{"formula": "(CH3)3CNH2* decomposition to (CH3)3CNH* and H* on the (110) face of molybdenum carrying 2.3 acetylacetonate groups per square nanometer", "case": "1.75 nm² cell, acac: acetylacetonate", "xc": "harmonic transition-state theory on RPBE//rev-vdW-DF2", "remark": "the layer has a lower arrangement that the search missed; the barrier may be too high, as the path starts above the reactants' lowest state; any barrier to entering the layer is left out; may be too fast, as any rise to the separated fragments isn't counted", "log₁₀ of the reaction probability per gas-surface collision at 300 °C, without blocking by the layer": -22.6}
{"formula": "Be and Zr co-doped wurtzite GaN (4.17% and 4.17% of cation sites, respectively)", "case": "relaxed lattice parameters and positions (zero stress), one Ga44Be2Zr2N48 SQS, no configurational averaging", "xc": "r2SCAN+rVV10", "remark": "this method missed its lab check", "ordinary component of the high-frequency dielectric tensor, E ⊥ c": 5.49, "εzz^∞ (z ∥ c)": 5.66}
{"formula": "H-covered In0.5Ga0.5P(001)-2×2", "case": "loss peak (mostly the P-H stretch of PH bonded to Ga, In and P) in the infrared difference spectrum (after less before, reacting groups only, field normal to the surface, 20 cm-1 line width) of the step PH3(g) + H* → PH2* + H2(g) (at a surface P atom; with one H on each dimer), 1.3 nm² cell", "xc": "r2SCAN+rVV10", "remark": "not checked against measurements; the product may have lower forms", "decrease in IR intensity per cell (single-line equivalent, matched by peak height) [km/mol]": 1.8}
{"formula": "amorphous InGaZnO4 with 6.9 OH per nm²", "case": "band of the Ga-O stretch of OH bonded to Ga (one mode per cell) at the reacting site after the step O-H* + SiMe3(NMe2) → O-SiMe3* + HNMe2, 1.2 nm² cell", "xc": "DFT (PBEsol)", "remark": "such values missed their lab check in r2SCAN+rVV10; one small patch, and a learned potential made the glass; the product may have lower forms", "harm. freq. [cm⁻¹]": 593}
{"formula": "beta-Ga2O3", "sg": "C2/m", "case": "As on Ga's site, charge +1, spin 1/2, on the Ga site with 4 O at a mean 1.84 Å, about Cs symmetry, nucleus: O with 1 As at 1.92 Å and 3 Ga at 2.04 to 2.08 Å, 1.92 Å from the atom with the most spin", "xc": "r2SCAN on HSE06 geometries", "remark": "this charge is never the stable one", "quadrupolar coupling constant χ of oxygen-17 [MHz]": -4.35, "net unpaired spin inside the atomic Voronoi polyhedron [electrons]": 0.232}
{"formula": "Cs adatom on a free-standing h-BN monolayer with a 21.8° 5-7 grain boundary with N-N bonds", "xc": "r2SCAN+rVV10", "remark": "not checked against measurements", "through-sheet diffusion barrier from the deepest site [eV]": 9.80}
{"formula": "unsupported (100) nanosheet comprising 6 cationic layers of antipolar Pbca-ZrO2", "case": "ε∥ = -1.5% (biaxial), both faces clean, (hkl) in the 10.1 × 5.3 × 5.1 Å setting", "xc": "LDA on r2SCAN+rVV10 geometries", "remark": "not checked against measurements; it may have no barrier to the lower form; only metastable", "E_surf (mean of both faces, relative to the equally strained crystal) [J m-2]": 2.0, "excess energy over the strain-free bulk monoclinic polymorph (P21/c) [meV per cation]": 572.7, "vacuum-level difference ΔE_vac between the two sides (absolute value) [eV]": 0.00}
{"formula": "bare NiAl(110)", "case": "ordered monolayer of the phosphonic acid C6H7O3P (R-PO(OH)2 → RPO3H* + ½ H2, R = phenyl)", "xc": "BEEF-vdW on rev-vdW-DF2 geometries", "remark": "not checked against measurements; a small difference, which magnifies errors", "energy change per molecule added on taking the packing density from 3.46 to 4.33 per nm² (negative if energy is released) [eV]": -1.3}
{"formula": "SiO2 on relaxed Si0.25Ge0.75(001)", "case": "Ge atom (bonded to 1 F at 1.75 Å, 1 Si at 2.45 Å and 2 Ge at 2.47 to 2.50 Å; bonded to the added F; 0.5 Å into the Si0.25Ge0.75 from the interface) at a Ge dangling bond (backed by two Ge and one Si) with added F (charge 0; 0.2 Å into the amorphous SiO2 from the interface) in a stack", "xc": "HSE06 hybrid DFT", "remark": "one small model of the interface; the alloy is an ordered stand-in", "q_Ge (IAO, ground state) [e]": 0.47}
{"formula": "NZr", "sg": "Fm-3m, #225", "case": "Cd diffusing by the vacancy mechanism, on the Zr sublattice, in a pair with one Zr vacancy", "xc": "PBEsol on r2SCAN geometries", "remark": "not checked against measurements; activation energies built on it missed their lab check", "Em (3D) [eV]": 4.09, "highest transition-state energy among the impurity hops, referenced to the ground-state impurity–vacancy complex [eV]": 1.14}
{"formula": "Ge(100)-(2×1), with one I on each dimer atom", "case": "etch step (*Ge)2(*GeI)GeI + HI(g) → (*Ge)(*GeI)GeI2 + *GeH (HI breaking the Ge-Ge back bond), 1.28 nm² cell", "xc": "RPBE//r2SCAN+rVV10", "remark": "not checked against measurements", "pre-reaction adsorption energy (negative = favorable) [eV]": 0.11, "ΔE (separated reactants → product) [eV]": 1.96, "energy change on forming the product from the separated reactants at the most favourable site identified [eV]": 1.84}
{"formula": "solid Ti(C4H12AsClN2)(NMe2)Cl3 (C4H12AsClN2 has SMILES CN(C)[As](Cl)N(C)C)", "case": "molecular solid, P21/c, 4 f.u. per primitive cell", "xc": "r2SCAN-D4//rev-vdW-DF2", "remark": "the same calculation in rev-vdW-DF2 missed its lab check on differences between like compounds; melting and decomposition are ignored; this method overstates metal-organics' vapor pressures, on average over tenfold", "common logarithm of the equilibrium vapor pressure in Pa at 25 °C": -3.0, "common logarithm of the equilibrium vapor pressure in Pa at 125 °C": 1.9, "common logarithm of the equilibrium vapor pressure in Pa at 175 °C": 3.5, "common logarithm of the equilibrium vapor pressure in Pa at 225 °C": 4.8, "temperature for a sublimation pressure of 1 Torr [K]": 404}
{"formula": "AuAl2", "sg": "Fm-3m", "case": "Be on Au's site, rich limits set by the pure elements or spontaneous vacancies, ignoring other compounds", "xc": "r2SCAN meta-GGA", "remark": "not checked against measurements", "heat of solution of bulk beryllium at the Au-rich limit [eV]": 1.74, "heat of solution of bulk beryllium at the Al-rich limit [eV]": 0.28}
{"formula": "initially clean MgO(100) in which O is replaced by 2 F, 2.8 per square nanometre", "case": "recoil ejection of MgF4 from the surface, kick along the outward normal to the group MgF4 as a whole with ligands that it shared with its neighbours, which has 4 F-Mg bonds to the surface and whose Mg is outermost, 1.41 nm² cell at 0 K", "xc": "r2SCAN meta-GGA", "⟨d(F-Mg)⟩ to the surface before the kick [Å]": 1.94, "pre-kick mean Mg-F bond length in the group [Å]": 1.96, "summed Bader atomic charges of the moiety before the momentum kick [e]": -1.74, "Bader partial charge on the recoil magnesium atom before it is kicked [e]": 1.74, "average net atomic charge (Bader) per Mg atom bonded to it before the recoil is applied [e]": 1.70}
{"formula": "a single Ni adatom at a B step (with a triangular microfacet) of Cu(111)", "xc": "r2SCAN+rVV10", "remark": "this method missed its lab check on barriers", "upper-terrace diffusion barrier (hopping) [eV]": 0.053, "energy barrier for hops parallel to the step, at its lower edge [eV]": 0.337, "energy barrier for an adatom at the upper step edge to hop down to the lower terrace [eV]": 0.574, "Schwoebel barrier for hopping over the step edge (descent saddle less terrace saddle) [eV]": 0.515, "energy barrier for an adatom at the upper step edge to descend by exchange with a step-edge atom [eV]": 0.150, "Ehrlich–Schwoebel barrier for exchange (step-descent saddle energy minus terrace saddle energy) [eV]": 0.091}
{"formula": "adsorbate-free Ta (110) facet", "case": "Ru atom (in C5H5Ru; bonded to 5 C, and to 4 Ta of the surface) of the adsorbed product of the step RuCp2 → Ru(C5H5)* + C5H5*, areal coverage of 0.81 per square nanometer", "xc": "PBEsol ΔSCF on r2SCAN+rVV10 geometries", "remark": "not checked against measurements; the product may have lower forms; less sure for a transition metal in a compound", "core-level Ru 3d5/2 binding-energy shift (relative to Ru bonded to 10 C in gaseous RuCp2, after adding the adsorbate-free surface's work function) [eV]": -1.36}
{"formula": "O3W", "sg": "P2_1/c, #14", "case": "Ir_W, using elemental reference phases for the atomic chemical potentials", "xc": "r2SCAN with HSE06 band edges", "remark": "not checked against measurements", "formation energy ΔEf with the Fermi level at the center of the bandgap [eV]": 7.61, "most stable charge state with the Fermi level at midgap [e]": 0.00}
{"formula": "Hf0.25Zr0.75O2 (polar orthorhombic Pca2₁) doped with Ca on 6.25% of the cation sublattice and charge-balanced by vacancies on 3.12% of O sites", "case": "no applied stress, one quasirandom Zr23Hf7Ca2O62 supercell, single-domain homogeneous reversal, Pbcm-mediated, O crossing from one side of the cation planes to the other", "xc": "r2SCAN+rVV10", "saddle-point volume per cation site [Å3]": 33.43, "calculated bandgap (at the transition state) [eV]": 3.8}
{"formula": "amorphous In-Ga-Zn oxide (In:Ga:Zn = 10:1:1)", "case": "In atom (bonded to 5 O; 3.65 Å from the defect) at an O vacancy with one H 2.6 Å away (charge -1; as H on metal; the missing O was bonded to 3 In; the metals nearest to the vacant site are In at 1.9 Å, In at 2.2 Å, In at 2.3 Å, In at 2.9 Å and Zn at 3.2 Å)", "xc": "r2SCAN meta-GGA", "remark": "such values missed their lab check, which had only other elements; a learned potential made the glass; it may ionize in a larger cell; metals trap two of the electrons, and in HSE06 such forms are almost never as stable as charge +1", "¹¹⁵In C_Q [MHz]": -144, "asymmetry ηQ of the quadrupole coupling tensor": 0.51}
{"formula": "bare (110) facet of InAs", "case": "etch step (*As)2(*AsCl)InCl → the surface without it + InCl(g) (InCl leaving; once the site has reacted with 1 Cl2), 1.57 nm^2 surface supercell", "xc": "RPBE//r2SCAN+rVV10", "remark": "not checked against measurements; it's only for a move to another site; other bonds change too; the saddle covers only part of the step; the saddle may be that of another motion", "forward activation energy [eV]": 1.92, "reverse barrier from the adsorbed products [eV]": 1.01, "overall energy barrier, desorption included (largest energy rise from any state to any later state) [eV]": 1.92}
{"formula": "previously bare (111) facet of bixbyite-phase Y2O3 on which O atoms at an areal density of 1.5 nm⁻² have each been replaced with 2 Br", "case": "1.94 nm^2 surface supercell", "xc": "HSE06//r2SCAN+rVV10", "valence band maximum of the slab's upper half relative to vacuum [eV]": -7.73, "conduction band edge of the slab's upper half on the absolute (vacuum) scale [eV]": -2.03}
{"formula": "solid Lu(C10H10F7O2)3(bipy) (C10H10F7O2 has SMILES CC(C)(C)C(=O)C=C([O-])C(F)(F)C(F)(F)C(F)(F)F)", "case": "molecular crystal, space group P21/c, 4 formula units per primitive cell, hypothetical packing copied from the Dy analogue", "xc": "rev-vdW-DF2", "density ρ [g/cm³]": 1.773, "length of the crystallographic unique axis [Å]": 20.298}
{"formula": "the gas-phase silylation IrCl(CO)3 + SiHCl3 → Ir(SiCl3)(CO)3 + HCl", "xc": "PBE0-D3(BJ)//ωB97X-D3(BJ)", "remark": "not checked against measurements", "molar reaction enthalpy ΔrH at T = 298 K [kJ/mol]": 11.1}
{"formula": "short-circuited Ti(0001)/Hf0.5Zr0.5O2(001)/Ti(0001) capacitor with a polar Pca2_1 film", "case": "8 cation planes thick, ordered alloy, hcp Ti strained to fit the film, abrupt single-domain model, polarization counted from cubic fluorite, polarized from bottom to top, with one O moved from the film's outermost layer into the electrode at the bottom interface, one per 79 Å², neutral cell, planes counted from the interface that the polarization points away from", "xc": "r2SCAN+rVV10", "remark": "not checked against measurements; the film became distorted at an interface", "defect-induced band-edge shift in cation plane 7 (referenced to EF) [eV]": 0.01, "defect-induced band-edge shift in cation plane 8 (referenced to EF) [eV]": 0.01}
{"formula": "Pca2₁ ZrO2 with Zn on 3.12% and W on 3.12% of the cation sites", "case": "no applied stress, one quasirandom Zr30ZnWO64 supercell, single-domain homogeneous reversal, Pbcm-mediated, O crossing from one side of the cation planes to the other", "xc": "r2SCAN+rVV10", "saddle-point volume per cation site [Å3]": 32.93, "calculated bandgap (at the transition state) [eV]": 2.7}
{"formula": "hfac ligand loss from Ir(hfac)(CO)* to give Ir(CO)* and hfac* on Ir(100)", "case": "hfac: hexafluoroacetylacetonate", "xc": "harmonic transition-state theory on RPBE//rev-vdW-DF2", "remark": "a bond is so stretched that an adsorbate may be little more than its pieces; the barrier may be too low, as DFT didn't follow the whole path", "log10 of the forward rate constant in s⁻¹ at 200 °C": 4.9, "log10 of the forward rate constant in s⁻¹ at 300 °C": 6.2, "log10 of the forward rate constant in s⁻¹ at 400 °C": 7.2}
{"formula": "a Ge dangling bond (backed by three Ge) with added OH near the interface of Al2O3 on Ge(001)", "case": "0.3 Å into the Ge from interface 1, the upper (001) face of Ge against Al2O3", "xc": "HISS", "remark": "one site in one model; includes a wider rearrangement of the stack; the site was built around H, so may be tight; a lower structure may be missing; the passivant also bonds to other atoms; not checked against measurements", "Eb(OH) relative to the isolated OH radical, Eb > 0 if bound, EF = EV of Ge [eV]": 2.07, "ΔEb (positive if bound) vs. free •OH, EF = (E_VBM + E_CBM)/2 of Ge [eV]": 2.53, "Eb (>0 bound, free OH radical reference) with EF at the CBM of Ge [eV]": 3.00}
{"formula": "adsorbate-free Ru (0001) facet", "case": "surface Ru atom (bonded to 9 Ru, and to C and Hf of the adsorbate; 0.1 Å above the adsorbate-free surface's top heavy atom; one of 2 alike) beside intact adsorbed Hf(MeCp)2Me(OMe), areal coverage of 0.63 per square nanometer", "xc": "r2SCAN on r2SCAN+rVV10 geometries", "remark": "partly dissociated, with a bond stretched by over 18%; at best metastable, as a reacted form is lower", "Q_Bader of Ru (ground state) [e]": -0.15, "Bader charge of Ru with the core hole (hole charge included) [e]": -0.41}
{"formula": "Ge–Ge bond scission by HF2⁻ in water for the germanium model cluster Ge(GeH3)(OH)2–GeH3", "case": "with 4 extra explicit water molecules and 1 M etchant, via an associative route", "xc": "LC-ωPBE-D3(BJ)/SMD//B3LYP-D4", "remark": "this method missed its lab check; the change with temperature is unreliable; ωB97M-V's barriers for Ge and SiGe are far above those from measured etch rates", "log10 of the reaction rate per bond in 1/s from the Eyring equation at 80 °C with 1 M etchant": -7.9}
{"formula": "AlN, layered hexagonal, buckling suppressed by constraint, Hf dopant on 6.25% and compensating V_cation on 2.08% of cation sites", "case": "-3% biaxial strain relative to the wurtzite phase's (0001) plane, one Al44Hf3N48 SQS cell", "xc": "DFT-LDA", "remark": "not checked against measurements", "energy relative to the wurtzite film [meV per formula unit]": 559.1}
{"formula": "(110) facet of CuCl", "case": "reaction Cu(hfac)* → Cu vacancy + Cu(hfac)(g) at a top Cu atom (originally bonded to 3 Cl), 1.60 nm^2 surface supercell", "xc": "r2SCAN+rVV10", "remark": "not checked against measurements; the whole slab distorted, so it may not be the real surface", "energy change on desorption of the etch product [eV]": 2.47}
{"formula": "amorphous silicon oxycarbide with 9% C and without H, containing one interstitial Mg atom", "case": "q = +2, average of the lowest-energy sites of the cells", "xc": "r2SCAN meta-GGA", "remark": "this method missed its lab check; the glass is a bond-switching model", "minimum interatomic distance to Mg [Å]": 1.95}